First-principles data

uncovered (111) face of aluminum, surface Al atom (bonded to 9 Al, and to Mo of the adsorbate; level with the adsorbate-free surface's top heavy atom) beside the adsorbed product of the step MoOCl4 → MoOCl3* + Cl*, surface coverage 0.91 nm⁻²; RPBE ΔSCF on r2SCAN+rVV10 geometries (remark: its lab check passed, but had no case like this; the product may have lower forms); Al 2p3/2 BE (vs. EF, one-point calibration to experiment): 72.43 eV; Al 2p3/2 binding energy shift relative to the substrate peak: -0.21 eV
gaseous TiBr2⁻, quartet, anion of: titanium dibromide; ωB97X-D3(BJ) (remark: a ground state's spin is unsure); ω_harm (mode 1 of 4, numbered by increasing wavenumber): 31 cm-1; ω_harm (mode 2 of 4, numbered by increasing wavenumber): 32 cm-1; ω_harm (mode 3 of 4, numbered by increasing wavenumber): 159 cm-1; ω_harm (mode 4 of 4, numbered by increasing wavenumber): 308 cm-1
the reaction CH3OH* → CH2OH* + H* on Ru(0001) precovered with 1.3 (EtCp) per nm², 1.59 nm² cell; harmonic transition-state theory on optB88-vdW//rev-vdW-DF2 (remark: the same calculation in rev-vdW-DF2 missed its lab check on clean surfaces' barriers); log10(k1/s⁻¹), forward step, T = 200 °C: 4.4; log10(k1/s⁻¹), forward step, T = 300 °C: 5.7; log10(k1/s⁻¹), forward step, T = 400 °C: 6.6; log10(k_rev/s⁻¹) at 300 °C, per site at unit coverages: 5.2
CoAl (space group No. 221), freestanding 0.71-nm-thick (100)-oriented thin film, 5 atomic layers, symmetric Al termination; PBEsol (remark: not checked against measurements); energy ΔE above the bulk crystal at T = 0 K with Al metal as the reservoir for atoms in excess of stoichiometry: 0.294 eV/atom; surface energy per nominal area at 0 K (excess atoms referenced to Al metal): 1.48 J m⁻²